First-principles data

We ran HSE06 band edges on the r2SCAN+rVV10 line-up on a shorted capacitor of tetragonal (P4mm) PbTiO3 (001) between Pt(001) electrodes (17 cation planes thick, ending in TiO2, fcc Pt strained to fit the film, abrupt single-domain model, with Zr in place of all the outermost cations at its top interface, polarized toward the top interface) (remark: this method missed its lab check; a band edge is near the Fermi level in r2SCAN+rVV10, so carriers may spill into the film) and found that its electron barrier (interface that the polarization points away from) is 1.55 eV, its electron barrier (interface that the polarization points toward) is 2.29 eV, its hole barrier (interface that the polarization points away from) is 1.42 eV and its hole barrier (interface that the polarization points toward) is 0.68 eV. When a shorted capacitor of polar (Pca21) Hf0.5Zr0.5O2 (001) between W(110) electrodes (8 cation planes thick, ordered alloy, bcc W strained to fit the film, abrupt single-domain model, polarization counted from cubic fluorite, with Nb in place of all the outermost cations and 1/2 O added for each outermost cation at its top interface, polarized away from the top interface) is calculated with TASK on r2SCAN+rVV10 geometries (remark: the same calculation in HSE06 missed its lab check), the electron barrier (interface that the polarization points away from) is 2.07 eV, the electron barrier (interface that the polarization points toward) is 2.29 eV, the hole barrier (interface that the polarization points away from) is 3.29 eV and the hole barrier (interface that the polarization points toward) is 3.07 eV. When an MFM capacitor at 0 V (ferroelectric: Pca21 ZrO₂ (111), both electrodes: Ni (111)) (6-cation-layer monodomain film, abrupt interfaces, face-centered cubic nickel strained to match, cubic fluorite as the polarization reference) is calculated with PBEsol on r2SCAN+rVV10 geometries (remark: the same calculation in HSE06 missed its lab check), the electron barrier (interface that the polarization points away from) is 1.30 eV, the electron barrier (interface that the polarization points toward) is 1.34 eV, the hole barrier (interface that the polarization points away from) is 2.52 eV and the hole barrier (interface that the polarization points toward) is 2.47 eV. We ran r2SCAN+rVV10 on a short-circuited TiB₂(0001)/Al₀.₇₅Sc₀.₂₅N(0001)/TiB₂(0001) capacitor with a wurtzite film and Ti-terminated electrodes (monodomain layer 8 cation planes thick, lower-fraction cation ordered into zigzag chains, abrupt junctions, TiB₂ (AlB₂ prototype) strained to be commensurate with the layer) (remark: the same calculation in HSE06 missed its lab check; the electrode is strained by up to 6.8%) and found that its electron barrier (interface that the polarization points away from) is 1.18 eV, its electron barrier (interface that the polarization points toward) is 1.65 eV, its hole barrier (interface that the polarization points away from) is 3.01 eV and its hole barrier (interface that the polarization points toward) is 2.54 eV. When a slab of Pca2_1 HfO₂(111) in contact on both sides with the Si face of short-circuited CoSi₂(111) electrodes (single-domain film of 6 cation layers, abrupt interfaces, fluorite CoSi₂ coherently strained to the film, cubic fluorite as the polarization reference) is calculated with PBEsol on r2SCAN+rVV10 geometries (remark: the same calculation in HSE06 missed its lab check; the electrode is strained by up to 5.3%), the electron barrier (interface that the polarization points away from) is 1.50 eV, the electron barrier (interface that the polarization points toward) is 1.78 eV, the hole barrier (interface that the polarization points away from) is 2.88 eV and the hole barrier (interface that the polarization points toward) is 2.60 eV. When an MFM capacitor at 0 V (ferroelectric: Pca21 Hf₀.₅Zr₀.₅O₂ (001), both electrodes: Ta (001)) (single-domain ordered-alloy slab with 8 cation planes, bcc tantalum strained to fit it, atomically abrupt interfaces, polarization measured from the cubic fluorite structure) is calculated with HSE06 band edges on the r2SCAN+rVV10 line-up (remark: this method missed its lab check), the electron barrier (interface that the polarization points away from) is 1.79 eV, the electron barrier (interface that the polarization points toward) is 1.44 eV, the hole barrier (interface that the polarization points away from) is 3.96 eV and the hole barrier (interface that the polarization points toward) is 4.31 eV. When an orthorhombic (Pca2_1) Hf₀.₅Zr₀.₅O₂(111) ferroelectric capacitor with Ru(0001) electrodes at zero bias (6 cation planes thick, ordered alloy, hcp Ru strained to fit the film, abrupt single-domain model, polarization counted from cubic fluorite, with W in place of all the outermost cations and 1 O added for each outermost cation at its top interface, polarized toward the top interface) is calculated with r2SCAN+rVV10 (remark: the same calculation in HSE06 missed its lab check; the film became distorted at an interface), the electron barrier (interface that the polarization points away from) is 1.78 eV, the electron barrier (interface that the polarization points toward) is 1.37 eV, the hole barrier (interface that the polarization points away from) is 2.88 eV and the hole barrier (interface that the polarization points toward) is 3.29 eV. We ran RPBE on r2SCAN+rVV10 geometries on a shorted capacitor of wurtzite Al0.75Y0.25N (0001) between Cu(111) electrodes (8 cation planes thick, ordered alloy with zigzag chains of the rarer cation, fcc Cu strained to fit the film, abrupt single-domain model) (remark: the same calculation in HSE06 missed its lab check) and found that its electron barrier (interface that the polarization points away from) is 1.25 eV, its electron barrier (interface that the polarization points toward) is 1.36 eV, its hole barrier (interface that the polarization points away from) is 1.60 eV and its hole barrier (interface that the polarization points toward) is 1.50 eV. When a polar Pca2_1 ZrO₂(001) slab between two RuAl(110) electrodes held at the same potential (monodomain ferroelectric 8 cation layers thick, CsCl-phase RuAl strained to be commensurate with it, sharp interfaces, zero of polarization at cubic fluorite) is calculated with spin-polarized r2SCAN+rVV10 on geometries relaxed without spin (remark: the same calculation in HSE06 missed its lab check), the electron barrier (interface that the polarization points away from) is 1.59 eV, the electron barrier (interface that the polarization points toward) is 1.78 eV, the hole barrier (interface that the polarization points away from) is 2.82 eV and the hole barrier (interface that the polarization points toward) is 2.63 eV. We ran spin-polarized r2SCAN+rVV10 on geometries relaxed without spin on a wurtzite-phase Ga₀.₆₇Sc₀.₃₃N (0001) layer between two grounded Ti (0001) contacts (single-domain film of 8 cation layers, zigzag-chain ordering of the minority cation, hcp Ti coherently strained to the film) (remark: the same calculation in HSE06 missed its lab check; an electrode reconstructed; an interface reacted) and found that its electron barrier (interface that the polarization points away from) is 1.01 eV, its electron barrier (interface that the polarization points toward) is 1.60 eV, its hole barrier (interface that the polarization points away from) is 2.47 eV and its hole barrier (interface that the polarization points toward) is 1.88 eV. We ran r2SCAN+rVV10 on a shorted capacitor of tetragonal (P4mm) BaTiO3 (001) between Ni-ended NiAl(001) electrodes (16 cation planes thick, ending in TiO2 below and BaO above, CsCl-type NiAl strained to fit the film, abrupt single-domain model, polarized toward the top interface, reached by spontaneous reversal from the opposite polarity) (remark: the same calculation in HSE06 missed its lab check; a band edge is near the Fermi level in r2SCAN+rVV10, so carriers may spill into the film) and found that its electron barrier (interface that the polarization points away from) is 0.30 eV, its electron barrier (interface that the polarization points toward) is 0.21 eV, its hole barrier (interface that the polarization points away from) is 1.92 eV and its hole barrier (interface that the polarization points toward) is 2.01 eV. When a wurtzite AlN(0001) capacitor with short-circuited Al(111) electrodes (8-cation-plane slab, fcc Al epitaxially strained to the slab, atomically abrupt contacts, no domain walls) is calculated with r2SCAN+rVV10 (remark: the same calculation in HSE06 missed its lab check; an electrode reconstructed), the electron barrier (interface that the polarization points away from) is 2.25 eV, the electron barrier (interface that the polarization points toward) is 2.35 eV, the hole barrier (interface that the polarization points away from) is 2.68 eV and the hole barrier (interface that the polarization points toward) is 2.58 eV. When the Pt(001)/P4mm-BaTiO₃(001)/Pt(001) junction in short circuit (9 cation planes thick, ending in TiO2, fcc Pt strained to fit the film, abrupt single-domain model, polarity named as it started) is calculated with r2SCAN+rVV10 (remark: the same calculation in HSE06 missed its lab check; the film is so thin that its interfaces distort its middle; the film lost most of its polarization as it relaxed; carriers spilled into the film in r2SCAN+rVV10, so barriers and fields reflect a pinned band edge, not the interface), the electron barrier (interface that the polarization points away from) is 0.00 eV, the electron barrier (interface that the polarization points toward) is -0.06 eV, the hole barrier (interface that the polarization points away from) is 2.18 eV and the hole barrier (interface that the polarization points toward) is 2.23 eV. When a zero-bias junction of FE Hf₀.₅Zr₀.₅O₂(001) (Pca2_1) with N-terminated MoN(0001) on both sides (t_FE = 8 cation layers, ordered alloy, MoN (NiAs type) strained to match the FE, single domain, abrupt electrode/FE interfaces, P = 0 for cubic fluorite) is calculated with PBEsol on r2SCAN+rVV10 geometries (remark: the same calculation in HSE06 missed its lab check; the electrode is strained by up to 8.1%; an electrode reconstructed), the electron barrier (interface that the polarization points away from) is 2.27 eV, the electron barrier (interface that the polarization points toward) is 2.61 eV, the hole barrier (interface that the polarization points away from) is 1.80 eV and the hole barrier (interface that the polarization points toward) is 1.45 eV. When a (001)-oriented SrRuO₃/P4mm-BaTiO₃/SrRuO₃ heterostructure with RuO₂-terminated electrodes under short-circuit boundary conditions (17 cation planes thick, ending in BaO, cubic perovskite SrRuO3 strained to fit the film, abrupt single-domain model, with Pb in place of all the outermost cations at its top interface, polarized toward the top interface) is calculated with TASK on r2SCAN+rVV10 geometries (remark: the same calculation in HSE06 missed its lab check; sensitive to spin), the electron barrier (interface that the polarization points away from) is 1.30 eV, the electron barrier (interface that the polarization points toward) is 0.50 eV, the hole barrier (interface that the polarization points away from) is 1.30 eV and the hole barrier (interface that the polarization points toward) is 2.10 eV. We ran PBEsol with a finer k-mesh on r2SCAN+rVV10 geometries on an orthorhombic (Pca2_1) Hf₀.₅Zr₀.₅O₂(001) ferroelectric capacitor with Mo(110) electrodes at zero bias (8 cation planes thick, ordered alloy, bcc Mo strained to fit the film, abrupt single-domain model, polarization counted from cubic fluorite, with 1 O added for each outermost cation at its top interface, polarized away from the top interface) (remark: the same calculation in HSE06 missed its lab check) and found that its electron barrier (interface that the polarization points away from) is 1.61 eV, its electron barrier (interface that the polarization points toward) is 1.18 eV, its hole barrier (interface that the polarization points away from) is 2.41 eV and its hole barrier (interface that the polarization points toward) is 2.84 eV.